PBE+D3(BJ) predicts that MoSSe (space group P-6m2, #187) (-2.4% uniaxial strain along [1-100], other dimensions held) has a mean distance to the nearest neighbour of 2.446 Å, a shortest distance from Se to its first shell of neighbours of 2.499 Å and a longest distance from Se to its first shell of neighbours of 2.513 Å.
HSEsol predicts that a sheet of V2S3Se (+1% biaxial strain in its plane) (remark: doubtful: this k-mesh is coarse for a metal) has an ionization potential of 6.46 eV.